First-principles data

| Formula | Symmetry | Theory | Result |
|---|---|---|---|
| B1 terbium monotelluride | - | r2SCAN+rVV10 | elastic constant (C11) 185 GPa; elastic constant (C12) 15.0 GPa; elastic constant (C44) 8.7 GPa |
| V5Fe6Zn | Immm | r2SCAN | elastic constant (C11) 253 GPa; elastic constant (C12) 84.3 GPa; elastic constant (C13) 50.1 GPa; elastic constant (C22) 205 GPa; elastic constant (C23) 87.2 GPa; elastic constant (C33) 240 GPa |